Compound; Space group; Functional; Result
C₆H₁₃Cl₂NO; P1̄, #2; r2SCAN+rVV10; energy separation ΔE to the next valence band 0.01 eV
InYLa₂; I4/mmm, #139; DFT-r2SCAN; "interband part of Im ε(ω) at a photon energy of 0.5 eV 67; interband part of Im ε(ω) at a photon energy of 0.75 eV 38; interband part of Im ε(ω) at a photon energy of 1 eV 39; interband part of Im ε(ω) at a photon energy of 1.25 eV 32; interband part of Im ε(ω) at a photon energy of 1.5 eV 30; interband part of Im ε(ω) at a photon energy of 2 eV 23"
RbCO₃; C2/c, #15; DFT-r2SCAN; "effective mass m_n* for electrons 17° away from [101] 2.5 m_e; effective mass of electrons in the [101̄] direction 12 m_e; b-axis electron effective mass 29 m_e"
Au₆HfSc₅; Immm, #71; DFT-r2SCAN; "plasma energy ħω_p 4.14 eV; Fermi velocity v_F (rms) 4.53 ×10⁵ m/s; ρ_0λ product 14.1 ×10⁻¹⁶ Ω m²; plasma frequency along the direction where it is lowest 3.42 eV; maximum Drude plasma frequency 4.55 eV; product of resistivity and electron mean free path along the most favourable axis 12.6 ×10⁻¹⁶ Ω m²"